Computed values

D019 YAl3 in P6_3/mmc, neutral Al_Y center, periodic cell with 24 atoms
functional: DFT (PBEsol)
density of states within about 0.4 eV of the Fermi energy: 0.352 states/eV per atom

NbWTe4 in P-6m2, neutral W_Nb center, 24-atom host supercell, chemical potentials taken from the elemental phases
functional: DFT (PBEsol)
remark: doubtful: it includes the strain energy of another functional's geometry
defect formation enthalpy ΔH_f: 1.15 eV

KCdSb in P4/nmm, (100) surface, 4.8 Å film
functional: DFT (PBEsol)
E_vac − E_VBM: 2.96 eV

Re3N in P-6m2
functional: DFT (PBEsol)
density of states within about 0.2 eV of the Fermi energy: 0.444 states/eV per atom
average v_F: 6.013 10⁵ m/s

CuPt-ordered AlGaAs2 in R3m, (11-20) slab, 4.0 Å slab
functional: r2SCAN meta-GGA
calculated band gap: 2.02 eV

SnGe, (100) film, with a thickness of about 11 Å
functional: DFT (PBEsol)
remark: doubtful
density of states within about 0.2 eV of the Fermi energy: 0.370 states/eV per atom

galaxite (MnAl2O4), neutral Va_Mn center, periodic cell with 28 atoms
functional: r2SCAN meta-GGA
calculated maximum gap around the Fermi energy: 2.245 eV
calculated ε(lowest unoccupied) − ε(highest occupied): 0.000 eV

Heusler NbRu2Al, Pb_Al center, substituted fraction x = 1/8
functional: optB88-vdW
remark: doubtful: it includes the strain energy of another functional's geometry
substitution energy E_sub: 3.08 eV

wurtzite ZnTe in P63mc, (10-10) surface, 14.8 Å film
functional: PBE0@PBE
E_vac − E_VBM: 5.99 eV
experimental value: ZnTe (F-43m): ionisation energy 5.79 eV

TaNbN in P3m1
functional: DFT (PBEsol)
density of states within about 0.4 eV of the Fermi energy: 0.428 states/eV per atom

W2MoS5Se in Cm
functional: PBE+D3(BJ)
calculated min. direct gap: 1.470 eV

ScAlN2 in R-3m, (11-20) slab, 9.1 Å slab
functional: DFT (PBEsol)
electron affinity: 2.94 eV